DFT results

[r2SCAN molecular dynamics] Si(100)-(2×1), with one F on each dimer atom, one impact of a neutral 5 eV H atom, incident along the normal, on a line that passes 1.31 Å from Si 2.5 Å below the top and 0.63 Å from Si 3.9 Å below the top, slab at 0 K, depths below the host's highest atom, negative above it (remark: one trajectory, not a mean): rise in potential energy 12.5 fs into the simulation = -0.29 eV, rise in potential energy 14.4 fs into the simulation = -0.41 eV, rise in potential energy 21.9 fs into the simulation = 4.34 eV, rise in potential energy 30.6 fs into the simulation = 0.05 eV, rise in potential energy 37.3 fs into the simulation = 0.69 eV, rise in potential energy 46.4 fs into the simulation = 0.70 eV
[r2SCAN molecular dynamics] pristine tungsten (100) surface, one impact of a neutral 15 eV He atom, 0° off-normal, 0 K slab, initial line of flight 1.16 and 1.63 Å from two W atoms of the top layer, depth z positive into the slab from the outermost host atom (remark: one trajectory, not a mean): rise in potential energy 0.5 fs into the simulation = 0.04 eV, rise in potential energy 2.9 fs into the simulation = 0.17 eV, rise in potential energy 5.3 fs into the simulation = 0.50 eV, rise in potential energy 7.8 fs into the simulation = 1.50 eV, rise in potential energy 10.5 fs into the simulation = 5.73 eV, rise in potential energy 13.9 fs into the simulation = 8.94 eV
[r2SCAN molecular dynamics] pristine platinum (111) surface, one impact of a neutral 6.8 eV Xe atom, projectile launched 45° from the normal, aimed to miss one top-layer platinum atom by 0.70 Å and another by 1.57 Å, 0 K substrate, depths taken from the highest host atom, negative above it (remark: one trajectory, not a mean): rise in potential energy 129.4 fs into the simulation = 3.39 eV, rise in potential energy 141.4 fs into the simulation = 2.79 eV, rise in potential energy 201 fs into the simulation = 1.98 eV, rise in potential energy 230.1 fs into the simulation = 2.21 eV, rise in potential energy 259.1 fs into the simulation = 2.17 eV, rise in potential energy 317.6 fs into the simulation = 1.72 eV